Simulation summary

| formula | space group | theory | Li–neighbour distance averaged over the 12 closest atoms [Å] |
|---|---|---|---|
| Li₅Lu | No. 12 | r2SCAN | 3.158 |
| Ba₃Bi₂LiNa₂Sb | No. 38 | PBEsol | 3.576 |